According to PBEsol ΔSCF on r2SCAN+rVV10 geometries, a C atom (bonded to 3 F and C; one of 2 alike) of intact adsorbed hexafluoroacetylacetone (enol) on distorted cubic TaN(100) without adsorbates (coverage 0.65 per nm²) (remark: its lab check passed, but had no case like this; the thin slab distorts; the surface is metastable, as it has a lower form; the slab is probably too thin, so it may be 0.4 eV off) has a binding energy of the C 1s photoemission line (zero at the Fermi level, calibrated using one measured line) of 291.99 eV.

At the HSE06 hybrid DFT level, Fe on Ga's site in β-Ga2O3 in C2/m (in its lowest form at each charge) (remark: the spin is unsure; the supercell may bias an open shell's anisotropy; not checked against measurements) shows a linear strain dependence of the formation energy under in-plane biaxial tension on (001), defect charge +1, Fermi level pinned at the valence band edge of 27 meV/% and a strain derivative of the defect formation energy under uniaxial tension along [100], charge state +1, Fermi level at the VBM of 31 meV/%.

At the ωB97X-D3(BJ) level, gaseous MoCp2Cl (name: chlorobis(cyclopentadienyl)molybdenum) shows a shortest center-to-ligand Mo-C distance of 2.250 Å, a longest Mo–C distance from the central atom to a ligand of 2.315 Å, a Mo–Cl interatomic distance of 2.402 Å, a Cl–Mo–Cg angle (Cg = Cp ring centroid) of 108 ° and an angle subtended at Mo by the centres of the cyclopentadienyl rings of 144 °.

At the r2SCAN meta-GGA level, an O vacancy with added F near the interface of amorphous SiO2 on amorphous InGaZnO4 (model 2) (1.7 Å into the amorphous SiO2 from interface 1) (remark: one site in one model; shallow levels aren't counted; a nearby site is lower; a lower state of another sort isn't counted) shows an equilibrium charge state over the entire bandgap of amorphous InGaZnO4 of 1 e.

At the r2SCAN+rVV10 level, the reaction [C2H3O2]* + Mo(NtBu)2(NMe2)2 → NMe2* + [C2H3O2]Mo(NtBu)2(NMe2)* (Mo(NtBu)2(NMe2)2 = bis(tert-butylimido)bis(dimethylamido)molybdenum) at a full inhibitor layer of acetic acid (bound by AcOH → C2H3O2* + ½ H2; 5.6 per nm²), less one molecule per cell, on bare TiN(100) slab (1.78 nm² cell) (remark: other bonds change too) shows a reacting Mo-O distance at the transition state of 2.17 Å, a reacting N-Ti distance at the transition state of 2.14 Å and a reacting Mo-N distance at the transition state of 2.99 Å.

According to unimolecular rate theory on ωB97M-V//PBE0-D3(BJ), gaseous NH2CH2CH2NH2 (10 Pa in 100 Pa of N2) (remark: this method missed its lab check on main-group rates) has a log₁₀ k_uni,tot (s⁻¹), upper bound for one-step decomposition at T = 100 °C of -24.1, a log₁₀ k_uni,tot (s⁻¹), upper bound for one-step decomposition at T = 200 °C of -15.0, a log₁₀ k_uni,tot (s⁻¹), upper bound for one-step decomposition at T = 300 °C of -9.0, a log₁₀ k_uni,tot (s⁻¹), upper bound for one-step decomposition at T = 400 °C of -4.9 and a temperature for an upper-limit total one-step unimolecular decomposition rate of 0.01 s⁻¹ of 505 °C.

At the rev-vdW-DF2 level, the reaction SiBr* → Br* + Si* on Si-terminated TiSi(210) (axes b < c < a) (remark: not checked against measurements) shows a reaction energy E_rxn, non-interacting separate adsorbates of -0.24 eV.

At the LAK level, tetragonal Pt3Al in #127 (r2SCAN structure) shows a ballistic-limit conductance per cross-sectional area, current crossing the (001) plane of 0.410 ×10¹⁵ S/m², a ballistic-limit conductance per cross-sectional area, current crossing the (100) plane of 0.552 ×10¹⁵ S/m², a ballistic-limit conductance per cross-sectional area, current crossing the (110) plane of 0.560 ×10¹⁵ S/m², a ballistic-limit conductance per cross-sectional area, current crossing the (101) plane of 0.533 ×10¹⁵ S/m² and a ballistic-limit conductance per cross-sectional area, current crossing the (111) plane of 0.542 ×10¹⁵ S/m².

At the r2SCAN meta-GGA level, C replacing Si at the (114)[1-10] STGB in C11b WSi2 (substituting on the most compressed Si site, one solute atom per 0.82 nm²) (remark: not checked against measurements; the solute relaxes over 1 Å off that site) shows a ΔE_seg from a substitutional site in bulk WSi2 (negative = attractive) of -2.28 eV.

According to HSE06 hybrid DFT, substitutional N on the O site in amorphous In-Zn-O (In:Zn = 1:1) (at an O site originally bonded to Zn at 1.95 Å, In at 2.07 Å, Zn at 2.08 Å, In at 2.14 Å) (remark: a learned potential made the glass; not checked against measurements, and a related check on crystals missed; one site in one model) has a (−/+) level relative to the valence band maximum of 1.00 eV.

At the ωB97M-V//r2SCAN+rVV10 level, HCl/α-Al2O3(1-102) (clean surface) (coverage 0.82 per nm², reacted: split into Cl (on Al) and H (on O), 1 Cl-H bond opened) (remark: not checked against measurements; other products may be lower) shows a reactive adsorption energy relative to the gas-phase molecule (negative = exothermic) of -2.02 eV.

At the scalar-relativistic r2SCAN level, the Cl + Rh system (two neutral atoms in free space) (lowest electronic state found, the interaction energy over the bare nuclei's repulsion) (remark: not checked against measurements) shows a screening function at r = 0.25 Å of 0.186, a screening function at r = 0.3 Å of 0.148, a screening function at r = 0.35 Å of 0.120, a screening function at r = 0.4 Å of 0.0954, a screening function at r = 0.45 Å of 0.0767 and a screening function at r = 0.5 Å of 0.0627.

According to r2SCAN meta-GGA, an O atom (of a hydroxyl; neighbours Ga at 1.88 Å (which has 4 O), Ga at 2.04 Å (5 O); H at 0.966 Å; 0.97 Å from the defect) at interstitial H (charge -1; as a hydroxyl; nearest metals Ga at 2.5 Å, Ga at 2.6 Å, Ga at 2.9 Å, Ga at 3.0 Å and Zn at 3.2 Å) in amorphous phase of In-Ga-Zn-O with 1:2:1 cation stoichiometry (remark: not checked against measurements; a learned potential made the glass; metals trap two of the electrons, and in HSE06 such forms are almost never as stable as charge +1; without the cell's charged background, about 0.2 eV higher per unit of positive charge; with the core hole its sign may differ) has an O 1s XPS binding energy shift (initial-state approximation) referenced to the mean of all O sites in the defect-free film of 0.93 eV and an O 1s binding energy shift in the initial-state approximation, relative to the same atom without the defect of 0.80 eV.

According to r2SCAN+rVV10, the reaction N-H* + SiMe3Cl → N-SiMe3* + HCl (SiMe3Cl = chlorotrimethylsilane) on amorphous Si3N4 film surface with NH2 and NH site densities of 4.3 and 4.3 nm⁻², respectively (1.16 nm² cell) (remark: not checked against measurements; its edge-sharing tetrahedra may be unusually reactive; one patch of a glass that a learned potential made; the slab has a lower form) has a ΔEr for non-interacting reactants going to non-interacting products of 0.16 eV.

According to r2SCAN+rVV10, Ti_3 cluster on the clean MgO(100) surface (lowest flat-lying form) has a d_min(Ti-Ti) in the cluster of 2.39 Å, a shortest adsorbate–O(surface) distance of 2.01 Å, an overall charge state of the cluster from Bader charge analysis of 0.11 e, a net Hirshfeld spin moment of the cluster of 2.0 μ_B and a metal–support adhesion energy of the whole cluster, with the free cluster held in its adsorbed shape (positive if bound) of 4.02 eV.

According to r2SCAN-D4//ωB97X-D3(BJ), an intermediate in the insertion reaction HfF4 + SiH2 → Hf(SiH2F)F3 in the gas phase (singlet, with both the old and the new bonds) (remark: not checked against measurements) has a ΔH(298 K) relative to separated reactants of -124.2 kJ/mol.

At the PBEsol on rescaled r2SCAN geometries level, the substitutional In-Pt pair (both on Ag sites) in cubic Ag in #225 (108-site supercell, 4.14 Å apart, on lattice sites 4.11 Å apart, sharing 4 host neighbours) (remark: the same calculation in r2SCAN missed its lab check on indium's pairs in Cu and Ag; may not be converged with the k-mesh) shows a binding energy Eb (positive values indicate an attractive interaction) of -0.026 eV.

At the r2SCAN + SOC + Boltzmann transport with a constant mean free path level, ε-NiIn in #191 (r2SCAN structure) (remark: the same calculation in r2SCAN missed its lab check; so anisotropic that a polycrystal's value can lie far from the mean) shows an apparent charge-carrier density from the modulus of the mean Hall constant at 295 K of 1.51 ×10²² cm⁻³ and a Hall mobility at 295 K normalized to a 1 nm mean free path of 3.08 cm2/V·s.

At the transition-state theory on r2SCAN+rVV10 level, the reaction HfCl4 → HfCl3* + Cl* at a full inhibitor layer of butyl(dimethylamino)dimethylsilane (bound by SiMe2(nBu)(NMe2) → SiC8H20N* + ½ H2; 1.3 per nm²), less one molecule per cell, on clean (111) surface of copper (1.48 nm² cell, gas at 10 Pa) (remark: not checked against measurements; the product can fall back, so it assumes a further step that takes 1 s; with estimated vibrations) shows a base-10 logarithm of the per-site net rate in s⁻¹ at 150 °C, assuming no competing reactions of -0.2, a base-10 logarithm of the per-site net rate in s⁻¹ at 250 °C, assuming no competing reactions of -0.1 and a base-10 logarithm of the per-site net rate in s⁻¹ at 350 °C, assuming no competing reactions of -0.8.

According to ωB97M-V/C-PCM//B3LYP-D4 with no outer waters, the aqueous half-reaction [RuO2(H2O)4]²⁺ + 2 H⁺ + 2 e⁻ ⇌ [RuO(H2O)5]²⁺ (remark: the same calculation in ωB97M-V/SMD missed its lab check) has a standard reduction potential vs. SHE of 1.76 V.

At the r2SCAN with HSE06 band edges level, the C_i defect in rutile GeO2 (in the growth that favours it most, with chemical potentials relative to the elements of 0 eV for C) (remark: a lower state may be missing; not checked against measurements) shows a formation energy at the VBM for charge state +3 of -1.06 eV, a formation energy at the VBM for charge state +2 of 0.13 eV, a formation energy at the VBM for charge state 0 of 6.80 eV and a defect formation energy at mid-gap of 3.89 eV.

At the ωB97M-V//r2SCAN+rVV10 level, the reaction In(OCH3)2* + F* + CH3OH(g) → In(OCH3)3* + HF(g) at a top In atom (originally bonded to 3 O and 3 F) on fluorinated (111) surface of cubic bixbyite In2O3, 3.4 F atoms/nm² (1.78 nm² cell) (remark: not checked against measurements) shows a ligand uptake energy (negative = exothermic) of 0.15 eV.

According to DFT (PBEsol), the Ni-site vacancy at the Al-terminated surface of the CsCl-type NiAl(100) slab (ideal cut, lowest-energy termination) (remark: the same calculation in r2SCAN missed its lab check on pure metals' adatoms; this ideal face wouldn't be stable in equilibrium) has a migration barrier of 1.10 eV and a diffusion activation energy Q = E_f + Em, stoichiometric crystal at 300 °C of 1.52 eV.

According to DLPNO-CCSD(T)/CBS//B3LYP-D4 plus ωB97M-V/SMD solvation with no outer waters, the reaction [VO2(OH)2]⁻ + C6H6O2 ⇌ [VO2(C6H5O2)(OH)]⁻ + H2O in aqueous solution (ligand, in any protonation state: catecholate) (remark: not checked against measurements, and ωB97M-V/SMD's mean absolute error on binding constants is 8.1 log units; a large T1 diagnostic) has a base-10 logarithm of the equilibrium constant at 25 °C of 1.3.

According to ωB97M-V//ωB97X-D3(BJ), the gas-phase dissociation tBuCl⁺ → tBu⁺ + Cl (parent molecule: tert-butyl chloride) (remark: not checked against measurements; the ion is at best metastable) has a dissociation energy D_0 of -0.09 eV.

At the r2SCAN meta-GGA level, V_O+NH near the interface of amorphous HfO2 on amorphous In3GaZn2O8 (0.5 Å into the amorphous In3GaZn2O8 from interface 1) (remark: one site in one model; a metastable level in HSE06; the glass itself may hold the carrier; the passivant doesn't stay bonded at the defect; includes a wider rearrangement of the stack; the same calculation in HSE06 missed its lab check) shows a (+4/+3) charge transition level above the a-In3GaZn2O8 VBM of 0.36 eV, a (+3/+2) charge transition level above the a-In3GaZn2O8 VBM of 0.40 eV and a (+2/+1) charge transition level above the a-In3GaZn2O8 VBM of 0.24 eV.

According to ωB97M-V/SMD//B3LYP-D4, the cleavage of the Si-N bond in Si(NH2)3-NH2 (Si3N4 cluster model) by aqueous F⁻ in the presence of NH4⁺ (3 further explicit waters, etchant at 1 mol/L, its parts already together, an alternative to the lowest path found, associative path) (remark: this method missed its lab check; ωB97M-V's Si-N barriers are far below those from measured etch rates) has a Gibbs free energy barrier at 25 °C (largest rise from the reactants or any preceding minimum) of 42.1 kJ/mol.

At the r2SCAN + SOC level, hexagonal MoNiP in #189 (r2SCAN structure) shows an average Fermi velocity of 2.35 ×10⁵ m/s.

According to r2SCAN meta-GGA, an O atom (bonded to 2 In, 1 Ga and 1 Zn; 3.34 Å from the defect) at an O vacancy (charge +2; the missing O was bonded to 3 In and 1 Zn; nearest metals In at 1.8 Å, Zn at 2.2 Å, In at 2.4 Å, In at 2.6 Å and Zn at 3.3 Å) in amorphous InGaZnO4 (cooled at 270 K/ps) (remark: not checked against measurements; a learned potential made the glass; includes a lasting rearrangement of the glass; without the cell's charged background, about 0.2 eV higher per unit of positive charge; with the core hole its sign may differ) has an O 1s XPS binding energy shift (initial-state approximation) referenced to the mean of all O sites in the defect-free film of 0.54 eV and an O 1s binding energy shift in the initial-state approximation, relative to the same atom without the defect of 0.10 eV.

At the ωB97M-V without VV10//ωB97X-D3(BJ) level, gaseous SiF(NMe2) (name: (dimethylamido)fluorosilicon) shows a total dipole moment of 2.50 D.

According to harmonic transition-state theory on rev-vdW-DF2, Ni–CO bond cleavage in adsorbed Ni(CO), giving Ni* + CO*, on Ni/Si-terminated NiSi(111) (remark: this method missed its lab check on barriers) has a base-10 logarithm of the forward reaction rate constant in s⁻¹ at 200 °C of -1.3, a base-10 logarithm of the forward reaction rate constant in s⁻¹ at 300 °C of 1.2, a base-10 logarithm of the forward reaction rate constant in s⁻¹ at 400 °C of 2.9 and a 300 °C reverse rate constant per site at unit coverages, log10(k/s⁻¹) of 8.9.

At the RPBE//rev-vdW-DF2 level, CHNH2 on Co(0001) (remark: the same calculation in rev-vdW-DF2 missed its lab check) shows a formation energy (gas-phase references: CH4, NH3, H2) of 2.11 eV.